{"formula": "reaction Rh(EtCp)(chd)* + O* → Rh(EtCp)* + cyclo[CH(O)CHCH2CH2CHCH]* on Rh(211) precovered with 7.9 O per nm²", "case": "1.78 nm² cell, chd: 1,3-cyclohexadiene", "xc": "optB88-vdW//rev-vdW-DF2", "remark": "the same calculation in rev-vdW-DF2 missed its lab check on clean surfaces' barriers; the layer rearranges into a higher form than its reference, and a lower one may exist; an adsorbate's ring lies on the surface, and has nearly left its metal; the barrier may be too high, as the path starts above the reactants' lowest state; the barrier may be too low, as DFT didn't follow the whole path; DFT didn't follow the whole path", "reaction barrier referenced to the separately adsorbed reactants [eV]": 2.92}